DFT results

The point defect C(O) in alpha-gallium sesquioxide in R-3c, rhombohedral (1×10²⁰ defects per cm³ in the -1 charge state, 1 unpaired spin each, without phonon-carrier scattering, isotropic average) was studied in PBEsol (partly with r2SCAN force constants) + T-matrix and Boltzmann transport (remark: the same calculation in r2SCAN missed its lab check on dopants that give free carriers; the defect's scattering is probably a little low; leaves out scattering by the defect's spin or reorientation; the change in the bonds probably reaches beyond the atoms calculated), where its phononic thermal conductivity k_ph at 200 K equals 23.8 W/mK, its phononic thermal conductivity k_ph at 400 K equals 10.5 W/mK and its phononic thermal conductivity k_ph at 600 K equals 6.89 W/mK. Within PBEsol (partly with r2SCAN force constants) + T-matrix and Boltzmann transport, the point defect Hf(Al) in zinc-blende aluminium antimonide (q = +1, defect density 1×10²⁰ cm⁻³, without phonon-carrier scattering) (remark: the same calculation in r2SCAN missed its lab check on dopants that give free carriers; the defect's scattering is probably a little low) is found to have a phononic thermal conductivity k_ph at 200 K of 20.2 W/mK, a phononic thermal conductivity k_ph at 400 K of 12.1 W/mK and a phononic thermal conductivity k_ph at 600 K of 8.68 W/mK. Within PBEsol (partly with r2SCAN force constants) + T-matrix and Boltzmann transport, the point defect Na(In) in bixbyite diindium trioxide (In site with C2 symmetry, charge state -2, free-carrier scattering neglected, defect concentration 1 × 10²⁰ cm⁻³) (remark: the same calculation in r2SCAN missed its lab check on dopants that give free carriers; the defect's scattering is probably a little low; the change in the bonds probably reaches beyond the atoms calculated) is found to have a phononic thermal conductivity k_ph at 200 K of 18.9 W/mK, a phononic thermal conductivity k_ph at 400 K of 8.60 W/mK and a phononic thermal conductivity k_ph at 600 K of 5.82 W/mK. Au on Ge's site in zinc-blende GeSi in F-43m (ordered model, charge +1, no free-carrier scattering, 1e20 defects/cm³) was studied in PBEsol (partly with r2SCAN force constants) + T-matrix and Boltzmann transport (remark: the same calculation in r2SCAN missed its lab check on dopants that give free carriers; rough, as its electronic state depends on the k-points; the real, disordered material conducts heat much less well; the force constants are rough), where its phononic thermal conductivity k_ph at 200 K equals 26.1 W/mK, its phononic thermal conductivity k_ph at 400 K equals 17.9 W/mK and its phononic thermal conductivity k_ph at 600 K equals 14.3 W/mK. The point defect I(Si) in diamond cubic elemental silicon (charge state +2, 1 unpaired electron, free-carrier scattering neglected, defect concentration 1 × 10²⁰ cm⁻³) was studied in r2SCAN + T-matrix and Boltzmann transport (remark: this method missed its lab check on dopants that give free carriers; leaves out scattering by the defect's spin or reorientation), where its phononic thermal conductivity k_ph at 200 K equals 73.5 W/mK, its phononic thermal conductivity k_ph at 400 K equals 45.4 W/mK and its phononic thermal conductivity k_ph at 600 K equals 33.8 W/mK. Within PBEsol (partly with r2SCAN force constants) + T-matrix and Boltzmann transport, the N vacancy in wurtzite indium mononitride (charge state +1, free-carrier scattering neglected, defect concentration 1 × 10²⁰ cm⁻³, directionally averaged) (remark: the same calculation in r2SCAN missed its lab check on dopants that give free carriers; the defect's scattering is probably a little low; the host's gap nearly or wholly closes in this functional; a lower structure may have been missed; this charge state may not be the stable one) is found to have a phononic thermal conductivity k_ph at 200 K of 51.9 W/mK, a phononic thermal conductivity k_ph at 400 K of 31.1 W/mK and a phononic thermal conductivity k_ph at 600 K of 22.8 W/mK. Pd on Si's site in 4H-SiC in P63mc (4H polytype, hexagonal (h) Si site, charge +2, no free-carrier scattering, 1e20 defects/cm³, averaged over directions) was studied in r2SCAN + T-matrix and Boltzmann transport (remark: this method missed its lab check on dopants that give free carriers; the defect's scattering is probably a little low), where its phononic thermal conductivity k_ph at 200 K equals 248 W/mK, its phononic thermal conductivity k_ph at 400 K equals 124 W/mK and its phononic thermal conductivity k_ph at 600 K equals 87.1 W/mK. The point defect Cr(i) in diamond-cubic germanium (charge state +1, 5 unpaired electrons, free-carrier scattering neglected, defect concentration 1 × 10²⁰ cm⁻³) was studied in HSE06 (partly with r2SCAN force constants) + T-matrix and Boltzmann transport (remark: the same calculation in r2SCAN missed its lab check on dopants that give free carriers; leaves out scattering by the defect's spin or reorientation), where its phononic thermal conductivity k_ph at 200 K equals 66.8 W/mK, its phononic thermal conductivity k_ph at 400 K equals 35.5 W/mK and its phononic thermal conductivity k_ph at 600 K equals 24.5 W/mK. The point defect Co(Zn) in zincite (zinc monoxide) (defect conc. 1E20/cm3, q = +1, 4 unpaired e⁻, directional avg., excl. free-carrier scattering) was studied in HSE06 (partly with r2SCAN force constants) + T-matrix and Boltzmann transport (remark: the same calculation in r2SCAN missed its lab check on dopants that give free carriers; the defect's scattering is probably a little low; leaves out scattering by the defect's spin or reorientation; the change in the bonds probably reaches beyond the atoms calculated), where its phononic thermal conductivity k_ph at 200 K equals 81.2 W/mK, its phononic thermal conductivity k_ph at 400 K equals 34.5 W/mK and its phononic thermal conductivity k_ph at 600 K equals 21.0 W/mK. The point defect Ge(Zn) in zinc-blende ZnSe in F-43m, cubic (neutral defects at 1e20 cm⁻³) was studied in HSE06 (partly with r2SCAN force constants) + T-matrix and Boltzmann transport (remark: the same calculation in r2SCAN missed its lab check; from a small supercell, whose images affect the defect strongly), where its phononic thermal conductivity k_ph at 200 K equals 13.8 W/mK, its phononic thermal conductivity k_ph at 400 K equals 7.80 W/mK and its phononic thermal conductivity k_ph at 600 K equals 5.28 W/mK. Within r2SCAN + T-matrix and Boltzmann transport, the point defect Br(O) in rhombohedral IGZO in R3m, rhombohedral (ordered cell, site: O (nearest neighbors 1 Ga, 3 Zn), charge state: +1, defect conc.: 1e20 cm^-3, carrier scattering excluded, directional avg.) (remark: this method missed its lab check on dopants that give free carriers; the defect's scattering is probably a little low; the real, disordered material conducts heat much less well) is found to have a phononic thermal conductivity k_ph at 200 K of 29.3 W/mK, a phononic thermal conductivity k_ph at 400 K of 13.6 W/mK and a phononic thermal conductivity k_ph at 600 K of 8.95 W/mK. The point defect Fe(Hf) in m-hafnium(IV) oxide (defect conc. 1E20/cm3, q = -2, 4 unpaired e⁻, directional avg., excl. free-carrier scattering) was studied in r2SCAN + T-matrix and Boltzmann transport (remark: this method missed its lab check on dopants that give free carriers; the defect's scattering is probably a little low; leaves out scattering by the defect's spin or reorientation; the host's anharmonic force constants fit less well than usual), where its phononic thermal conductivity k_ph at 200 K equals 16.8 W/mK, its phononic thermal conductivity k_ph at 400 K equals 8.53 W/mK and its phononic thermal conductivity k_ph at 600 K equals 5.91 W/mK. Within PBEsol (partly with r2SCAN force constants) + T-matrix and Boltzmann transport, interstitial P in cubic BAs in F-43m (charge +1, no free-carrier scattering, 1e20 defects/cm³) (remark: the same calculation in r2SCAN missed its lab check on dopants that give free carriers; from a small supercell, whose images affect the defect strongly) is found to have a phononic thermal conductivity k_ph at 200 K of 92.7 W/mK, a phononic thermal conductivity k_ph at 400 K of 75.4 W/mK and a phononic thermal conductivity k_ph at 600 K of 65.4 W/mK. The point defect Cl(O) in cassiterite (tin(IV) oxide) (charge state +1, free-carrier scattering neglected, defect concentration 1 × 10²⁰ cm⁻³, directionally averaged) was studied in PBEsol (partly with r2SCAN force constants) + T-matrix and Boltzmann transport (remark: the same calculation in r2SCAN missed its lab check on dopants that give free carriers; the defect's scattering is probably a little low), where its phononic thermal conductivity k_ph at 200 K equals 47.3 W/mK, its phononic thermal conductivity k_ph at 400 K equals 23.2 W/mK and its phononic thermal conductivity k_ph at 600 K equals 15.3 W/mK. Interstitial As in wurtzite AlN in P63mc (neutral, 1 unpaired electron, 1e20 defects/cm³, averaged over directions) was studied in r2SCAN + T-matrix and Boltzmann transport (remark: this method missed its lab check; leaves out scattering by the defect's spin or reorientation), where its phononic thermal conductivity k_ph at 200 K equals 136 W/mK, its phononic thermal conductivity k_ph at 400 K equals 83.0 W/mK and its phononic thermal conductivity k_ph at 600 K equals 62.9 W/mK. Within PBEsol (partly with r2SCAN force constants) + T-matrix and Boltzmann transport, the point defect Si(N) in α-gallium mononitride (charge q = 0, spin moment 1 μ_B, n_def = 1×10²⁰ cm⁻³, orientationally averaged) (remark: the same calculation in r2SCAN missed its lab check; leaves out scattering by the defect's spin or reorientation; the change in the bonds probably reaches beyond the atoms calculated; from a small supercell, whose images affect the defect strongly) is found to have a phononic thermal conductivity k_ph at 200 K of 100 W/mK, a phononic thermal conductivity k_ph at 400 K of 63.1 W/mK and a phononic thermal conductivity k_ph at 600 K of 47.9 W/mK.